- Ba2Pt2Pd2As3 (I-4m2): DFT (PBEsol) E_form -0.81 eV/atom
- In3GaAl2Sb6 (C222): LAK calculated minimum direct band gap 0.823 eV
- Cu4InGaAl2S8 (Amm2): GLLB-SC electron band mass 0.23 mₑ
- Sr3Cr2O8 (R-3m): mBEEF calculated electronic band gap 0.00 eV